Si3Ge (space group P-4m2) in which Bi replaces 6.25% of the Ge atoms (7.5×10²⁰ cm⁻³), ordered alloy, periodic dopants in charge state q = 0, undoped lattice parameters from r2SCAN
functional: DFT-r2SCAN
remark: not checked against measurements
spin-orbit-induced change in the band-filling energy EF − Ec of the undoped host at equivalent rigid-band electron doping: 0.000 eV

4H-SiC (P63mc) with P on 0.781% of the Si sites (3.8×10²⁰ cm⁻³), periodic array of neutral dopants, site beside 4 C (quasi-cubic), at the undoped r2SCAN lattice, site symmetry 3m
functional: DFT-r2SCAN
remark: not checked against measurements; another form is close in energy, and other methods may prefer it
spin-orbit-induced change in the band-filling energy EF − Ec of the undoped host at equivalent rigid-band electron doping: 0.000 eV

β-Ga2O3 (C2/m) with W on 2.5% of the Ga sites (9.5×10²⁰ cm⁻³), periodic array of neutral dopants, site beside 6 O, at the undoped r2SCAN lattice
functional: DFT-r2SCAN
remark: not checked against measurements; dopant states pin the Fermi level, so the carrier count is an estimate
spin-orbit-induced change in the band-filling energy EF − Ec of the undoped host at equivalent rigid-band electron doping: 0.000 eV

ZnO (space group P63mc) with 1.39% Zr occupancy of the Zn sites (5.9×10²⁰ Zr atoms per cm³), neutral dopants in a periodic supercell, undoped r2SCAN lattice parameters
functional: DFT-r2SCAN
remark: not checked against measurements
spin-orbit-induced change in the band-filling energy EF − Ec of the undoped host at equivalent rigid-band electron doping: 0.001 eV

SiGe (F-43m) with Bi replacing 3.12% of the Si atoms (7.3×10²⁰ cm⁻³), ordered alloy, periodic dopants in charge state q = 0, undoped lattice parameters from r2SCAN
functional: DFT-r2SCAN
remark: not checked against measurements
spin-orbit-induced change in the band-filling energy EF − Ec of the undoped host at equivalent rigid-band electron doping: 0.000 eV

2H-phase WS2 (P63/mmc) with 12.5% substitution of Nb for W (dopant density 2.3×10²¹ cm⁻³), regular array of neutral impurities in a bulk layered crystal clamped at its undoped r2SCAN+rVV10 lattice
functional: r2SCAN on r2SCAN+rVV10 geometries
remark: not checked against measurements
change in the hole Fermi energy due to spin-orbit coupling (measured down from the valence band edge, rigid-band undoped host, same hole count): -0.058 eV

ZnO (P63mc) with F on 6.25% of the O sites (2.6×10²¹ cm⁻³), periodic array of neutral dopants, at the undoped r2SCAN lattice
functional: DFT-r2SCAN
remark: not checked against measurements
spin-orbit-induced change in the band-filling energy EF − Ec of the undoped host at equivalent rigid-band electron doping: 0.000 eV

InP (F-43m) with S replacing 1.56% of the P atoms (3.1×10²⁰ cm⁻³), neutral dopants in a periodic supercell, undoped r2SCAN+rVV10 lattice parameters
functional: DFT-r2SCAN
remark: not checked against measurements
spin-orbit-induced change in the band-filling energy EF − Ec of the undoped host at equivalent rigid-band electron doping: -0.002 eV